a-SiO2 slab with 4.1 surface OH per nm², reaction [C6H4N3]* + Ru(EtCp)2 → EtCp* + [C6H4N3]Ru(EtCp) (Ru(EtCp)2 = bis(ethylcyclopentadienyl)ruthenium) at a full inhibitor layer of benzotriazole (bound by benzotriazole + OH* → C6H4N3* + H2O; 2.1 per nm²), slab cell with a surface area of 1.45 nm²; rev-vdW-DF2//r²SCAN+rVV10 (remark: not checked against measurements; one patch of a glass that a learned potential made; the slab has a lower form); reaction energy (from the separated reactants to the separated products): 2.69 eV